Formula, Symmetry, Theory, Result, expt.
CrTiHfN3, "P3m1, #156", MACE-MPA-0 (machine-learned potential), shear modulus (Hill average) 115.8 GPa; Young's modulus (Hill average) 300.1 GPa; elastic constant C11 396.8 GPa; elastic constant C12 167.8 GPa; elastic constant C13 166.2 GPa; elastic constant C33 414.9 GPa, -
Zn7HgSe6Te2, "Amm2, #38", Stillinger-Weber (force field), shear modulus (Hill average) 29.84 GPa; Young's modulus (Hill average) 78.27 GPa, -
Co5Ag6Au, "P3m1, #156", PET-OMat-S (machine-learned potential), shear modulus (Hill average) 33.04 GPa; Young's modulus (Hill average) 90.64 GPa; elastic constant C11 183.7 GPa; elastic constant C12 109.8 GPa; elastic constant C13 76.47 GPa; elastic constant C33 173.7 GPa, -
β-HgS, F-43m, optB88-vdW, shear modulus (Hill average) 12.13 GPa; Young's modulus (Hill average) 33.73 GPa; elastic constant C11 59.43 GPa; elastic constant C12 47.33 GPa; elastic constant C44 19.27 GPa; Poisson's ratio (Hill average) 0.391, "C11 = 81.3 GPa (cubic), C12 = 62.2 GPa (cubic), C44 = 26.4 GPa (cubic)"